DFT results

DFT (LDA) gives a (001)-oriented surface of orthorhombic nickel germanide (5.8 Å thin film) a work function of 4.51 eV. SevenNet-l3i5 (machine-learned potential) gives a neutral vacant N site (Va(N)) in indium nitride (space group F-43m, cubic) (32-site supercell, μ_N at the N-rich limit) a defect formation energy of 1.80 eV. PET-MAD-S 1.6 (machine-learned potential) gives BaSrMgWO6 (space group F-43m, cubic) a bulk modulus of 134 GPa. DFT (LDA) predicts that a substitutional Bi impurity at the Sn site (Bi(Sn)) (site 2 of 2) in Li2Sn5 (space group P4/mbm, tetragonal) (5% Bi doping) (remark: doubtful) has a density of states within about 0.4 eV of the Fermi level of 0.374 states/eV per atom. HSE06@PBE predicts that the (11-20) surface of CdZnS2 (space group R3m) (9.9 Å film) has an electron affinity of 3.82 eV. DFT-PBEsol predicts that a (001)-oriented surface of CoNi2Si6 (space group Immm, orthorhombic) (5.7 Å thin film) has a mean distance to the nearest neighbour of 2.298 Å, a distance between the film's outermost nuclei of 3.794 Å and a shortest distance between two atoms of 2.291 Å. SevenNet-0 (machine-learned potential) gives a (11-20)-oriented surface of VCrMo2N4 (space group P-3m1, trigonal) (5.6 Å thin film) a surface energy of 1.53 J/m2. DFT (r2SCAN) gives lutetium tantalate (space group C2/m, monoclinic) (remark: doubtful) a hole mass (harmonic mean over directions) of 6.510 m_e.